DFT results

ZnCm₂(SO₄)₂(TeO₃)₂ (space group P1̄, triclinic) by DFT (r2SCAN) → spacing between the uppermost valence band and the next one of like spin 0.00 eV
Mg3Au2Ga (space group Immm) by DFT (r2SCAN) → real permittivity ε′ at 633 nm -21, ε″(633 nm) 20
Rb₂Pt₃NpS₆ (space group Fmmm, orthorhombic) by r2SCAN+rVV10 → hole effective mass along the c axis 3.0 m0, m_h* (∥ a) 3.4 m0, hole effective mass along the b axis 32 m0
Mg₃CoPd₂In₃ (space group P6̄2m, hexagonal) by DFT (r2SCAN) → Co 3d electron count per atom (filled states) 7.9, centroid of the occupied Co 3d PDOS (E_F = 0) -1.89 eV, Pd 4d electron count per atom (filled states) 9.5, centroid of the occupied Pd 4d PDOS (E_F = 0) -3.07 eV, In 5s electron count per atom (filled states) 1.3, centroid of the occupied In 5s PDOS (E_F = 0) -5.82 eV
LaCo2B2N (space group I4/mmm) by DFT (r2SCAN) → mean atomic volume 11.0 Å^3/atom
U₄Os₇Ge₆ (space group Im3̄m, cubic) by DFT (r2SCAN) → average QTAIM atomic volume of U 17.9 Å3, average QTAIM atomic volume of Os 18.4 Å3, average QTAIM atomic volume of Ge 15.1 Å3
C15H16N4O2 (space group P-1) by r2SCAN+rVV10 → N 2p electron count per atom (filled states) 3.4, centre of gravity of the occupied N 2p states with respect to the top of the valence band -4.84 eV
ScHf2ZrAs4 (space group P2/m) by DFT (r2SCAN) → ε_2 at 3 eV excluding the intraband (Drude) term 10, ε_2 at 5 eV excluding the intraband (Drude) term 11
BaCu₂Al (space group R3̄m, rhombohedral) by DFT (r2SCAN) → K_0 54 GPa
Sc₂Co₃Ga₄ (space group Fmmm, orthorhombic) by DFT (r2SCAN) → density of states at the Fermi energy 0.40 per eV per atom
LaZn2GaGe (space group Imm2) by DFT (r2SCAN) → unscreened free-carrier plasma energy ħω_p 3.52 eV, lowest of the three principal unscreened plasma energies 2.48 eV, energy of the lowest-lying plasmon 13.23 eV, solar energy absorption of an opaque layer 39 %, VLT (10 nm film) 19 %, width of the photon-energy range with hyperbolic dispersion 0.00 eV
Cs6SrBr8 (space group R-3) by r2SCAN+rVV10 → pressure coefficient of the band gap dE_g/dP 123 meV/GPa, calculated volumetric deformation potential of the energy gap -1.86 eV, calculated direct-gap volume deformation potential a_V -2.06 eV, modulus of hydrostatic compression 15.1 GPa